DFT results

Ta4Fe4Bi3Sb [P-43m]
functional: MACE-MPA-0 (machine-learned potential)
aggregate shear-wave velocity VS: 1.905 km/s
Debye characteristic temperature from elastic data: 245.8 K

SnGa4Ba [P3m1]
functional: SevenNet-0 (machine-learned potential)
aggregate shear-wave velocity VS: 0.923 km/s
Debye characteristic temperature from elastic data: 106.9 K

Cu4Bi3SbS8 [Pm]
functional: PET-OMAD-S (machine-learned potential)
aggregate shear-wave velocity VS: 1.958 km/s
Debye characteristic temperature from elastic data: 237.1 K

FeNiC2O6 [R-3]
functional: CHGNet 0.3.0 (machine-learned potential)
aggregate shear-wave velocity VS: 2.719 km/s
Debye characteristic temperature from elastic data: 425.7 K

Sc3HfN4 [Pm-3m]
functional: DFT (PBE)
aggregate shear-wave velocity VS: 5.069 km/s
Debye characteristic temperature from elastic data: 737.6 K

CsKRb2Zr2F12 [P3m1]
functional: PET-MAD-S 1.6 (machine-learned potential)
aggregate shear-wave velocity VS: 1.862 km/s
Debye characteristic temperature from elastic data: 238.0 K

Cd2ZnMg3Te6 [P31m]
functional: PET-OMat-S (machine-learned potential)
aggregate shear-wave velocity VS: 1.729 km/s
Debye characteristic temperature from elastic data: 177.7 K

IrPd [P4/mmm]
functional: PW91
aggregate shear-wave velocity VS: 2.507 km/s
Debye characteristic temperature from elastic data: 340.7 K

V2CdMnO7 [C2]
functional: MACE-MPA-0 (machine-learned potential)
aggregate shear-wave velocity VS: 2.612 km/s
Debye characteristic temperature from elastic data: 361.4 K

ordered Mg0.375Zn0.25Cd0.375S [Pm]
functional: PET-OMAD-S+D3(BJ) (machine-learned potential)
aggregate shear-wave velocity VS: 2.208 km/s
Debye characteristic temperature from elastic data: 265.3 K

Ca2AsP5 [Cm]
functional: PET-OMAD-S (machine-learned potential)
aggregate shear-wave velocity VS: 2.626 km/s
Debye characteristic temperature from elastic data: 323.4 K

Al3Ti4Si5 [Cm]
functional: MACE-MPA-0 (machine-learned potential)
aggregate shear-wave velocity VS: 4.767 km/s
Debye characteristic temperature from elastic data: 639.8 K

ZnCdHg2S4 [P-42m]
functional: MACE-MPA-0 (machine-learned potential)
aggregate shear-wave velocity VS: 1.749 km/s
Debye characteristic temperature from elastic data: 200.2 K

ordered TaAs0.25P0.75 [C2]
functional: DFT (PBE)
aggregate shear-wave velocity VS: 3.217 km/s
Debye characteristic temperature from elastic data: 419.5 K

Sn3Si2Ge [I-4m2]
functional: PET-OMAD-S (machine-learned potential)
aggregate shear-wave velocity VS: 2.267 km/s
Debye characteristic temperature from elastic data: 250.7 K

VIn2PO8 [Amm2]
functional: DFT (PBEsol)
aggregate shear-wave velocity VS: 3.109 km/s
Debye characteristic temperature from elastic data: 439.4 K